DFT results

Within r²SCAN, Mg4Pt2GaSi (magnesium platinum gallium silicide) in P-6m2, no. 187 is found to have an E_form of -0.69 eV per atom.
ordered Mg0.5Hg0.25Zn0.25Se in P3m1, no. 156 was studied in rev-vdW-DF2 (remark: doubtful: it includes the strain energy of another functional's geometry), where its E_form equals -0.79 eV per atom.
CaCdO2 in P3121 was studied in MACE-MPA-0 (machine-learned potential), where its E_form equals -2.01 eV per atom.
Ca3SiO in Imma, no. 74 was studied in LDA (remark: doubtful: it includes the strain energy of another functional's geometry), where its E_form equals -1.68 eV per atom.